formula  space group  system  functional  remark  result
Dy₂TeSe₂  Immm  (011) face  r2SCAN+rVV10  4f levels left out  ionization energy 5.80 eV
NaSbTeO₆  P3̄1c  -  DFT-HSE06  -  calculated band gap 4.41 eV